DFT results

r²SCAN predicts that antiperovskite BiSr₃N (elements: metals) has a minimum swap energy ΔE_swap over pairs of unlike atoms of 7.17 eV.

r2SCAN+U predicts that vanadium difluoride (VF₂) (I4/m) has a calculated Eg^dir of 2.64 eV.

r2SCAN+rVV10 predicts that ZnLaSbO (P4/nmm) has a mass density of 6.73 g cm⁻³ and a cohesive energy (E_coh) of 4.85 eV per atom.

r²SCAN predicts that CdVTa₂P₂S₂ (R-3m) has a formation energy of -0.94 eV per atom.

r²SCAN gives the (10-10) surface of intermetallic RuIrZn₆ (P-3m1) a work function φ of 4.49 eV.

r2SCAN+rVV10 predicts that the (10-1) surface of AcTe3 (P21/m) has a surface formation energy of 0.34 J/m^2.

r²SCAN gives nickel cobalt telluride (NiCo₄Te₄) (P-1) a rigidity modulus of 15 GPa and a Young modulus of 41 GPa.

r²SCAN gives the (10-10) surface of Pt2SnSb (P-6m2) a surface formation energy of 0.83 J/m^2.

RPBE predicts that the (001) surface of zirconium germanide (Zr₂Ge₃) (Pmmn) has an energy of hydrogen adsorption with the revised Perdew–Burke–Ernzerhof (RPBE) functional of 0.10 eV, a RPBE adsorption energy of OH of 0.33 eV and a difference in adsorption energy (H minus OH) calculated with the RPBE functional of -0.23 eV.

PBE0 predicts that Ta₂Sr₂Rb₃Cs₂O₈F₃ (C2/m) has a calculated Eg^dir of 5.67 eV, a mass density of 4.17 g cm⁻³ and a signed distance to the hull of all other phases (positive above) of 8 meV atom⁻¹.

LAK predicts that Ba7Ca16ZnP16 (P3m1) has a calculated band gap in the presence of spin-orbit coupling of 1.74 eV.

r²SCAN predicts that the (100) surface of calcium palladium tin oxide (Ca₂₄PdSn₃O₃₂) (Pm-3m) has a surface formation energy of 0.80 J/m^2.

r²SCAN predicts that cadmium aluminum sulfide (Cd₂Al₂S₅) (P-3m1) has a bulk elastic modulus of 34 GPa.

r²SCAN predicts that the (11-20) surface of HfTaN3 (R3c) (remark: perhaps lowered by a distortion) has a surface formation energy of 1.92 J/m^2.

r²SCAN gives intermetallic TaNbAu₂ (P4mm) a rigidity modulus of 31 GPa and a Young modulus of 89 GPa.

r²SCAN gives Li₂₉Zn₂O(CN₂)₁₅(NH₂) (Cm) a bulk elastic modulus of 50 GPa.

r²SCAN predicts that cubic hafnium tungstate has a rigidity modulus of 34 GPa and a Young modulus of 93 GPa.

GGA-PBEsol predicts that Zr₅CSb₃ (P6₃/mcm) has a V/N of 19.4 Å³/atom.

r²SCAN gives titanium cadmium lead boride (Ti₁₀Cd₂PbB₁₆) (P3m1) a mass density of 5.87 g cm⁻³, a signed distance to the hull of all other phases (positive above) of 30 meV atom⁻¹, a cohesive energy (E_coh) of 6.11 eV per atom and a total density of states (TDOS) at EF of 0.23 per eV per atom.

r2SCAN+rVV10 gives AgCuMgSiTe4 (I-4) a V/N of 29.0 Å³/atom.

r2SCAN+rVV10 predicts that Si₂SeS₃ (P4₂/nmc) has a formation energy of -0.66 eV per atom.

r²SCAN predicts that calcium hafnium sulfide (CaHf₇S₁₂) (C2/m) has a rigidity modulus of 43 GPa and a Young modulus of 105 GPa.

r²SCAN gives Nd8O9Se3 (C2/m) a formation energy of -3.35 eV per atom.

r2SCAN+rVV10 predicts that cadmium zinc tin nitride (CdZn₂Sn₃N₆) (C222) has a mass density of 6.75 g cm⁻³, a signed distance to the hull of all other phases (positive above) of 58 meV atom⁻¹ and a cohesive energy (E_coh) of 3.68 eV per atom.